Simulation summary

We ran DFT (r2SCAN) on orthorhombic Fe-Pd compound Fe₂Pd₃ (No. 63) and found that its volume is 14.2 Å^3/atom. When monoclinic Sr₂AgF₇ (strontium silver fluoride) (No. 5) is calculated with DFT (r2SCAN), the volume is 16.8 Å^3/atom. We ran DFT (r2SCAN) on rhombohedral Hf₃BN₅ (No. 167) and found that its volume is 12.4 Å^3/atom. When orthorhombic ZrAu₂AsP (No. 59) is calculated with r2SCAN+rVV10, the volume is 17.7 Å^3/atom.